Simulation summary

Q: What does PBEsol on HSE06 geometries give for a nearest-neighbor Na_Mg–Na_Mg pair in rock-salt MgO (charge -1, spin 1/2, about C2v symmetry, nucleus: Mg with 6 O at 2.07 to 2.19 Å, 4.49 Å from the atom with the most spin, mean of 2 alike) (remark: HSE06, which gave the structure, may spread the hole too far)?
A: The quadrupole coupling eQVzz/h of ²⁵Mg is 2.70 MHz and the net spin on the atom (in its Voronoi cell) is 0.001 electrons.

Q: What does DD-PBE0 on HSE06 geometries give for the point defect Re_Ga in beta-Ga2O3 (Q = +2, S = 1, Ga site, CN 6, avg. d(Ga–O) = 2.00 Å, ~C1)?
A: The net spin on all the Ga atoms is 0.06 electrons, the net spin on all the O atoms is 0.43 electrons and the net spin on all the Re atoms is 1.51 electrons.

Q: What does HISS give for Sn on Zn's site with added H near the interface of amorphous Al2O3 on ZnO(11-20) (in the ZnO, 2.3 Å away from interface 1) (remark: one site in one model; not checked against measurements)?
A: The passivation reaction energy (negative if exothermic) exchanging atoms with H2 molecules (Fermi level at mid-gap of ZnO) is -0.73 eV.

Task: estimate the HSE06 result for N on O's site near the interface of amorphous Al2O3 on amorphous InGa3Zn2O8 (0.2 Å into the amorphous InGa3Zn2O8 from interface 1) (remark: one site in one model; a metastable level; the glass itself may hold the carrier; includes a wider rearrangement of the stack; this method missed its lab check).
Answer: transition level above valence band of amorphous InGa3Zn2O8 (+2/+1) 2.43 eV

Task: estimate the HSE06 result for interstitial Mg (Mg_i) diffusion in α-quartz GeO2 (No. 152) (path: the lowest for long-range travel along one line, charge +2) (remark: not checked against measurements).
Answer: migration barrier 0.08 eV

Task: estimate the HSE06 on r²SCAN geometries result for Re-substituted In2O3 (Ia-3, 3.12% of In atoms replaced, dopant density 9.5×10²⁰ cm⁻³) (dopants: neutral and periodic, site neighbors: 6 O, lattice: undoped r2SCAN, site symmetry: -3, SOC: off) (remark: this method missed its lab check).
Answer: calculated change in the band gap on doping (between the host-like band edges) -0.012 eV

Task: estimate the transition-state theory with Eckart tunneling on PBE0-D3(BJ)//ωB97X-D3(BJ) result for the abstraction reaction HfF4 + GeH3 → HfF3 + GeH3F in the gas phase (remark: not checked against measurements; strong spin-orbit coupling is left out).
Answer: log10 of the rate constant in cm³ molecule⁻¹ s⁻¹ (100 °C, high-pressure limit) -26.9, log10 of the rate constant in cm³ molecule⁻¹ s⁻¹ (200 °C, high-pressure limit) -23.2, log10 of the rate constant in cm³ molecule⁻¹ s⁻¹ (300 °C, high-pressure limit) -21.2 and log10 of the rate constant in cm³ molecule⁻¹ s⁻¹ (400 °C, high-pressure limit) -19.8

Task: estimate the B3LYP-D4/C-PCM with 12 explicit outer waters result for the uncharged aqueous species [Mn(C6H6O7)(H2O)3] (octahedral, sextet, ligand bound by 1 alcohol OH and 2 carboxyl O, protonated at carboxyl O and coordinated alcohol O; ligand, in any protonation state: citrate).
Answer: mean bond length from Mn to the ligand's carboxyl O 2.157 Å, mean bond length from Mn to the ligand's alcohol OH 2.264 Å, mean bond length from Mn to water 2.220 Å, number of hydrogen bonds donated to the outer waters 7 and number of hydrogen bonds accepted from the outer waters 6